r2SCAN+rVV10 gives α-PbO2-type TiO2 with 2 Hf for Ti in 8 formula units (one quasi-random cell, stress-free, space group Pc) (remark: not checked against measurements; the α-PbO2-type cell's phonons weren't tested) a shortest lattice constant of 4.650 Å, a middle lattice constant of 4.947 Å, a longest lattice constant of 5.555 Å, a volume per formula unit of 31.94 Å³ and a largest displacement from an ideal site of 0.16 Å. BEEF-vdW on rev-vdW-DF2 geometries predicts that an ordered monolayer of the phosphonic acid C11H25O4P (R-PO(OH)2 → RPO3H* + H*, R = 11-hydroxyundecyl, H* on a surface anion) on pristine (0001) face of the α polymorph of Al2O3 (surface density 5.11 molecules per nm², 1 in each cell) (remark: this kind of calculation missed its lab check; such changes were mostly too negative; protons moved, so the layer isn't quite the equation's product; includes a rearrangement of the surface) has a change in work function on coating (the step in the vacuum level, with no band bending) of -0.72 eV. DFT (r2SCAN) gives a Sc atom occupying a Mo lattice site (Sc_Mo) in alpha-MoSi2 [I4/mmm] (remark: not checked against measurements) a relaxation volume of 6.8 Å³, a slope of the formation energy with tensile biaxial strain in the (001) plane of -92 meV/% and a slope of the formation energy with tensile strain under uniaxial stress along [100] of -35 meV/%. r2SCAN on r2SCAN+rVV10 geometries gives a surface Zr atom (bonded to 6 O, and to N of the adsorbate; 1.2 Å below the adsorbate-free surface's top heavy atom) beside the adsorbed product of the step (O)2Zr(NMe2)2* + H2O → (O)2Zr(NMe2)(OH)* + HNMe2 (earlier: Zr(NMe2)4 binds at O-H and loses NMe2 as HNMe2, then the grafted group loses NMe2 as HNMe2 to another O-H) on hydroxylated monoclinic ZrO2(-111) surface (4.5 bridging OH/nm²) (adsorbate coverage of 0.75 per nm²) (remark: the product may have lower forms) a Bader charge of Zr (ground state) of 2.65 e and a Bader charge of Zr (with the core hole, counting its charge) of 2.66 e. hybrid DFT (HSE06) gives a B–H defect pair (B_Si–H_i) in sinoite (Si2N2O) (charge -1, spin 1/2, about C1 symmetry, nucleus: Si with 1 O at 1.64 Å and 3 N at 1.71 to 1.74 Å, 2.82 Å from the atom with the most spin) (remark: this charge is never the stable one) a net spin on the atom (in its Voronoi cell) of -0.001 electrons and a net p spin on the atom (in its PAW sphere) of -0.001 electrons. PBEsol + Landauer transport gives Si at the Σ3 (111)[1-10] symmetric tilt grain boundary (coherent twin) in fcc Rh (substituting for Rh, 1.33 solute atoms per nm²) (remark: the same calculation in r2SCAN missed its lab check on pure metals' clean boundaries; may not be converged) a specific resistance added to the clean boundary's of 0.0862 fΩ m², a specific resistance of 0.164 fΩ m², a mean electron reflection probability of 26.5 % and a Landauer conductance per area of 1.617 ×10¹⁵ S/m². PBE0-D3(BJ)//ωB97X-D3(BJ) gives dissociative electron attachment to gas-phase GeBr3I yielding I⁻ and GeBr3 (remark: not checked against measurements) a thermochemical threshold energy at 0 K of -0.57 eV. B3LYP-D4/C-PCM predicts that the second intermediate in the aqueous cleavage of the Si-O bond of Si(OSiH3)F2-OSiH3 (a cluster model of SiO2) by HF with HCl (3 further explicit waters, etchant at 1 mol/L, its parts already together, associative path; at this point: adduct) has a Si-O distance (bond to the leaving group) of 1.870 Å. hybrid DFT (HSE06) predicts that an N dangling bond bonded to three Ga, close to the interface of SiO2 on polar GaN faces (N-face GaN(000-1)/SiO2, interface no. 2, 1.1 Å on the GaN side) (remark: one site in one model; shallow levels aren't counted) has a stable charge with the Fermi level at the VBM of GaN of 0.00 e and a stable charge with the Fermi level at the CBM of GaN of -1 e. r2SCAN-D4//ωB97X-D3(BJ) gives the gas-phase dissociative ionization e⁻ + Hf(OEt) → Hf⁺ + OEt + 2 e⁻ (remark: not checked against measurements; an atom's spin-orbit lowering may be too small; a structure keeps a stray imaginary mode) a thermochemical threshold energy at 0 K of 11.65 eV. detailed balance with unit sticking on r2SCAN+rVV10//rev-vdW-DF2 predicts that SiCl4 adsorbed on Si-terminated TiSi(210) (axes b < c < a) (remark: the same calculation in rev-vdW-DF2 missed its lab check on binding energies) has a log10 of the desorption rate constant in s⁻¹ (200 °C) of 10.2, a log10 of the desorption rate constant in s⁻¹ (300 °C) of 11.1 and a log10 of the desorption rate constant in s⁻¹ (400 °C) of 11.7. r2SCAN+rVV10 gives the band of the Si-Cl stretch of Cl bonded to Si (mixed with the skeletal bend at SiH bonded to Cl and two O; one mode per cell) at the reacting site after the step O-SiHCl2* + H2O → O-SiHCl(OH)* + HCl (earlier: SiHCl3 binds at O-H and loses Cl as HCl) on a-SiO2 terminated by OH at an areal density of 4.1 nm⁻² (lateral cell size 1.5 nm²) (remark: not checked against measurements; one small patch, and a learned potential made the glass; the product may have lower forms; less sure, as it couples to atoms that were held) an infrared intensity (per cell, field normal to the surface) of 0.4 km/mol. r2SCAN+rVV10 predicts that a free-standing (101) film of 6 cation layers cut from rutile (P42/mnm) SnO2 (with 1 × (O replaced by 2 Cl) on each face per 27 Å² cell) (remark: not checked against measurements) has a mean cation Bader charge in cation layer 1 (counted from the surface, mean of both faces) of 2.42 e, a mean cation Bader charge in cation layer 2 (counted from the surface, mean of both faces) of 2.59 e and a mean cation Bader charge in cation layer 3 (counted from the surface, mean of both faces) of 2.60 e. HISS predicts that an As atom occupying an O lattice site (As_O) in beta-Ga2O3 (O site surrounded by 3 Ga atoms averaging 1.87 Å away, m_tot(q = +2) = 1 μB, m_tot(q = +1) = 0 μB, q = +2 not in its ground-state configuration) (remark: one charge is never the lowest (negative U); such barriers missed their lab check, and real ones can be far lower) has a Marcus capture barrier (electron capture at charge +2) of 1.15 eV. DFT (r2SCAN) gives rock salt Al0.75Sc0.25N with Mg on 6.25% of the cation sites and compensating vacancies on 2.08% of the N sites (stress-free, one quasi-random Al33Sc12Mg3N47 cell) (remark: not checked against measurements) a lattice constant a of 4.197 Å. HSE06 on r2SCAN+rVV10 geometries predicts that antipolar orthorhombic (Pbca) HfO2 with Si on 6.25% of the cation sites (clamped to the polar phase's (001) plane at 0% biaxial strain, in its own lowest orientation, one quasi-random Hf30Si2O64 cell) (remark: not checked against measurements) has a calculated band gap (counting any defect levels) of 5.48 eV. a collision-limit estimate on CCSD(T)//PBE0-D3(BJ) predicts that the gas-phase reaction InMe2(hmds) → InMe2 + hmds (hmds: bis(trimethylsilyl)amido) (remark: not checked against measurements) has a log10 of an upper bound on the high-pressure rate constant in s⁻¹ (200 °C) of -18.8, a log10 of an upper bound on the high-pressure rate constant in s⁻¹ (300 °C) of -11.9 and a log10 of an upper bound on the high-pressure rate constant in s⁻¹ (400 °C) of -7.0. detailed balance with unit sticking on rev-vdW-DF2 gives Al(C2H5)2F adsorbed on the Al-terminated RuAl(100) surface (remark: this method missed its lab check on binding energies) a log10 of the desorption rate constant in s⁻¹ (200 °C) of -2.6, a log10 of the desorption rate constant in s⁻¹ (300 °C) of 1.1 and a log10 of the desorption rate constant in s⁻¹ (400 °C) of 3.7. ωB97M-V//ωB97X-D3(BJ) gives the gas-phase dissociative ionization e⁻ + Se(vinyl)2 → Se(vinyl)⁺ (rearranged) + C2H3 + 2 e⁻ (remark: not checked against measurements; a ground state's spin is unsure) a thermochemical threshold energy at 0 K of 11.54 eV. transition-state theory on optB88-vdW//r2SCAN+rVV10 predicts that the reaction C2H5S* → C2H5* + S* at a full inhibitor layer of diethyl sulfide (bound by Et2S → C2H5S* + C2H5*; 2.7 per nm²) on bare W(110) (1.48 nm² cell) (remark: r2SCAN+rVV10 missed its lab check on layers' densities and losses) has a Arrhenius activation energy of the forward reaction (250 °C) of 0.24 eV, a log10 of the rate constant of the forward reaction in s⁻¹ (250 °C) of 10.9 and a log10 of the forward rate per site in s⁻¹, ignoring the reverse reaction (250 °C) of 10.9. transition-state theory on r2SCAN+rVV10 predicts that bis(ethylcyclopentadienyl)ruthenium adsorbed on a full inhibitor layer of methoxytrimethylsilane (bound by SiMe3(OMe) → SiC4H11O* + ½ H2; 2.5 per nm²) on clean Ru(0001) (1.57 nm² slab cell, gas phase at 10 Pa) (remark: not checked against measurements; with estimated vibrations) has a log10 of the equilibrium fractional coverage by the intact molecule, ignoring reactions (250 °C) of -8.4. LAK on r2SCAN geometries predicts that a Ga atom (neighbours O at 1.84, 1.88 and 1.92 Å; H at 1.53 Å; nearest metal In at 2.99 Å; 1.53 Å from the defect) at an O vacancy holding one H (charge -1; as H on metal; the missing O was bonded to 1 In, 1 Ga and 1 Zn; nearest metals In at 2.0 Å, Zn at 2.0 Å, Ga at 2.0 Å, Ga at 3.0 Å and Zn at 3.7 Å) in low-density amorphous InGaZnO4 (4.75 g/cm³) (remark: such values missed their lab check; a learned potential made the glass; it may ionize in a larger cell; metals trap two of the electrons, and in HSE06 such forms are almost never as stable as charge +1) has a quadrupole coupling C_Q of ⁷¹Ga of -30.2 MHz and a field-gradient asymmetry η of 0.26. DFT (r2SCAN) predicts that an O atom (bonded to 2 In and 2 Ga; 3.32 Å from the defect) at interstitial H (charge +1; as a hydroxyl; nearest metals Ga at 2.4 Å, In at 2.7 Å, In at 2.8 Å, Ga at 3.1 Å and Ga at 3.3 Å) in amorphous ternary oxide containing indium and gallium in a mole ratio of 1 to 1 (remark: not checked against measurements; a learned potential made the glass; without the cell's charged background, about 0.2 eV higher per unit of positive charge; with the core hole its sign may differ) has an initial-state O 1s binding-energy shift (relative to its element's mean in the defect-free film) of 0.06 eV and an initial-state O 1s binding-energy shift (relative to the same atom without the defect) of -0.04 eV. RPBE//rev-vdW-DF2 predicts that the reaction CH3CCH3* → CH3CCH2* + H* on N/Ti-terminated TiN(100) (remark: not checked against measurements) has a reaction energy (each species adsorbed separately) of -0.01 eV.